crystal	symmetry	case	theory	remark	result
monoclinic MgSbSe2I	C2/m	+1.6% strain along the [100] axis, no transverse cell relaxation	r2SCAN	-	lowest optical phonon at the zone centre (negative if imaginary) 37.68 cm⁻¹; mean electronic relative permittivity 7.581; long-wavelength refractive index (mean over directions) 2.753
trigonal Sn2PbSi	P3m1	at a pressure of 3 GPa	r2SCAN	-	density of states within about 0.2 eV of the Fermi level 0.168 states/eV per atom
orthorhombic K2CsI2Br	Immm	-	PBEsol	-	lowest optical phonon at the zone centre (negative if imaginary) 38.11 cm⁻¹; mean electronic relative permittivity 2.863; long-wavelength refractive index (mean over directions) 1.692
rhombohedral Sr2LaTaO6	R-3	-	r2SCAN	-	volume 15.2 Å³/atom
tetragonal Ba2YO4	I4/mmm	-	HSE06	-	theoretical band gap 0.00 eV
tetragonal GeTiN2O	I4mm	-	AM05	-	volume 13.9 Å³/atom
CsRbNaP	P63mc	-	vdW-DF3-opt2	doubtful	highest zone-centre vibration of the computed cell 171.8 cm⁻¹
rhombohedral In2SbAlAs4	R3m	-	HSE06	-	theoretical band gap 0.00 eV
hexagonal TiW3N4	P-6m2	-	r2SCAN	-	volume 10.0 Å³/atom
orthorhombic CdZn3TeSSe2	Amm2	-	HSE06	doubtful: it includes the strain energy of another functional's geometry	formation energy -0.71 eV/atom
fluorite-type NiSi2	-	(110)-plane biaxial strain: +2.25%, cell clamped out of plane	MACE-MPA-0 (machine-learned potential)	-	energy relative to the unstrained cell 13.58 meV/atom; mean in-plane stress, positive in tension 6.691 GPa
rhombohedral Cd2Zn2S3Te	R3m	under biaxial strain of -3% in the (0001) plane	MACE-MPA-0 (machine-learned potential)	without LO-TO splitting	highest zone-center phonon frequency 309 cm-1